First-principles data

crystal; case; theory; remark; quadrupole coupling C_Q of ¹⁷O [MHz]; field-gradient asymmetry η
am-InGaZnO4; "O atom (bonded to 2 In and 2 Zn; 2.75 Å from the defect) at an O vacancy holding two H (charge 0; as two H on metals; the missing O was bonded to 3 In and 1 Zn; nearest metals In at 2.1 Å, In at 2.3 Å, Zn at 2.3 Å, In at 2.4 Å and Zn at 2.9 Å)"; r2SCAN meta-GGA; "such values missed their lab check; a learned potential made the glass; includes a lasting rearrangement of the glass"; -3.93; 0.87